First-principles data

GW (G0W0 from PBE) run on AgGaSeTe (#9), (001) in-plane biaxial strain of +2.4% finished: theoretical smallest direct gap = 0.842 eV
HSE06 run on HfTi3O8 (Cmmm) finished: theoretical smallest direct gap = 3.684 eV
PBE+SOC run on rock-salt cesium chloride (#225) finished: theoretical smallest direct gap = 4.874 eV [observed: CsCl (Pm-3m): band gap 8.1 eV]
non-SCC DFTB+LJ (tight binding) run on rhombohedral molybdenum disulfide, uniaxial [112̄0] strain of +0.8% finished: theoretical smallest direct gap = 2.114 eV
HSE06@PBE run on B1 lead telluride, uniaxial [001] strain of -2% finished: theoretical smallest direct gap = 1.077 eV [observed: unstrained PbTe (rocksalt, Fm-3m): smallest direct gap 0.32 eV (300 K, direct)]
r²SCAN+D3(BJ) run on ordered InTe₀.₅Se₀.₂₅S₀.₂₅ (#156) finished: theoretical smallest direct gap = 0.489 eV
PBE0@PBE run on LaYTa2O8 (C2), +1.5% biaxial strain in the (001) plane finished: theoretical smallest direct gap = 6.926 eV
HSE06@PBE run on ordered Ta₀.₇₅Nb₀.₂₅NO (#8), (100) in-plane biaxial strain of -2% finished: theoretical smallest direct gap = 3.655 eV